Q: What does DD-r²SCANH with spin-orbit coupling give for Cu6Mg3Zn4Al4Se16 [No. 1]?
A: The calculated band-gap energy is 2.11 eV.

Task: estimate the r²SCAN+rVV10 result for Ge5Te2 [P-3m1].
Answer: calculated band-gap energy 0.00 eV

Q: What does hybrid DFT (HSE06) give for Cs2LiAlAs2 [No. 72]?
A: The calculated band-gap energy is 2.13 eV.

Task: estimate the hybrid DFT (HSE06) result for W9Se6S11 [No. 12].
Answer: calculated band-gap energy 1.21 eV

Q: What does hybrid DFT (HSE06) give for AgCuBeGeS4 [No. 82]?
A: The calculated band-gap energy is 2.63 eV.

When Sn2Nb2O7 (pyrochlore, Fd-3m) is measured, the band gap is 2.4 eV.
Q: What does DFT (r2SCAN) give for Sn2Nb2O7 [No. 13]?
A: The calculated band-gap energy is 2.26 eV.

Task: estimate the GW (G0W0 from r²SCAN) result for RbGaH3 [No. 14] (start: r²SCAN).
Answer: calculated band-gap energy 5.96 eV

Task: estimate the hybrid DFT (HSE06) result for RbNaGe2O5 [No. 14].
Answer: calculated band-gap energy 4.92 eV